## Na2C3O2 in C2/c
r²SCAN results
Fröhlich coupling constant α for electrons: 6.84
mean energy of the longitudinal polar phonons: 44 meV

## AgAlTe2 (silver aluminium telluride) in No. 31
r2SCAN+rVV10 and r2SCAN results
Fröhlich coupling constant α for electrons: 0.165
e⁻ polaron binding energy: 4.8 meV
polaron effective mass m*_p (electron): 0.13 m0
dimensionless Fröhlich hole–phonon coupling constant: 0.349
hole polaron binding energy: 10 meV
hole polaron effective mass: 0.50 m0

## La4Al2O9 in No. 14
r²SCAN results
Fröhlich coupling constant α for electrons: 2.59
e⁻ polaron binding energy: 158 meV
polaron effective mass m*_p (electron): 1.0 m0
mean energy of the longitudinal polar phonons: 59 meV

## ordered Cd0.75Zn0.25Se in No. 215
r2SCAN+rVV10 and r2SCAN results
Fröhlich coupling constant α for electrons: 0.371
e⁻ polaron binding energy: 9.8 meV
polaron effective mass m*_p (electron): 0.11 m0
dimensionless Fröhlich hole–phonon coupling constant: 1.00
hole polaron binding energy: 27 meV
hole polaron effective mass: 1.0 m0

## LiGaSe2 (lithium selenogallate) in No. 33
r²SCAN results
Fröhlich coupling constant α for electrons: 0.682
e⁻ polaron binding energy: 25 meV
polaron effective mass m*_p (electron): 0.33 m0
dimensionless Fröhlich hole–phonon coupling constant: 1.17
hole polaron binding energy: 44 meV
hole polaron effective mass: 0.95 m0

## silinaite (NaLiSi2O5·2H2O)
r²SCAN results
Fröhlich coupling constant α for electrons: 2.57
e⁻ polaron binding energy: 189 meV
polaron effective mass m*_p (electron): 0.87 m0
dimensionless Fröhlich hole–phonon coupling constant: 7.42
mean energy of the longitudinal polar phonons: 71 meV

## SnBrCl in No. 62
r2SCAN+rVV10 and r2SCAN results
Fröhlich coupling constant α for electrons: 4.07
e⁻ polaron binding energy: 86 meV
mean energy of the longitudinal polar phonons: 20 meV

## Y2Mo3O12 (yttrium molybdate) in No. 113
r²SCAN results
Fröhlich coupling constant α for electrons: 4.11
e⁻ polaron binding energy: 248 meV
polaron effective mass m*_p (electron): 4.7 m0
mean energy of the longitudinal polar phonons: 57 meV

## CaHfSi2O7 in No. 5
r²SCAN results
Fröhlich coupling constant α for electrons: 2.88
e⁻ polaron binding energy: 194 meV
polaron effective mass m*_p (electron): 1.2 m0
mean energy of the longitudinal polar phonons: 64 meV

## BaSrHfZrO6 in P21
r²SCAN results
Fröhlich coupling constant α for electrons: 2.53
e⁻ polaron binding energy: 175 meV
polaron effective mass m*_p (electron): 1.1 m0
mean energy of the longitudinal polar phonons: 67 meV

## tetragonal ZrOS in P4/nmm
r²SCAN results
Fröhlich coupling constant α for electrons: 0.661
e⁻ polaron binding energy: 38 meV
polaron effective mass m*_p (electron): 0.49 m0
dimensionless Fröhlich hole–phonon coupling constant: 0.781
hole polaron binding energy: 45 meV
hole polaron effective mass: 0.69 m0

## La2GaN3 in No. 15
r²SCAN results
Fröhlich coupling constant α for electrons: 1.69
e⁻ polaron binding energy: 99 meV
polaron effective mass m*_p (electron): 1.4 m0
mean energy of the longitudinal polar phonons: 57 meV